## Mg14CuGa (space group P-6m2)
DFT (r2SCAN) results
copper 3d density of states at the Fermi energy per eV per copper atom: 0.048
gallium 4s density of states at the Fermi energy per eV per gallium atom: 0.073
gallium 4p density of states at the Fermi energy per eV per gallium atom: 0.40

## V6Ga2P (space group P-62m)
DFT (r2SCAN) results
vanadium 3d density of states at the Fermi energy per eV per vanadium atom: 0.78
gallium 4s density of states at the Fermi energy per eV per gallium atom: 0.011
gallium 4p density of states at the Fermi energy per eV per gallium atom: 0.13
phosphorus 3p density of states at the Fermi energy per eV per phosphorus atom: 0.044

## TaIrAl (space group I4mm)
DFT (r2SCAN) results
tantalum 5d density of states at the Fermi energy per eV per tantalum atom: 1.00
iridium 5d density of states at the Fermi energy per eV per iridium atom: 0.38
aluminum 3p density of states at the Fermi energy per eV per aluminum atom: 0.15

## Mg3Sc2TaN6 (space group C2/m)
DFT (r2SCAN) results
scandium 3d density of states at the Fermi energy per eV per scandium atom: 0.054
tantalum 5d density of states at the Fermi energy per eV per tantalum atom: 0.055
nitrogen 2p density of states at the Fermi energy per eV per nitrogen atom: 0.52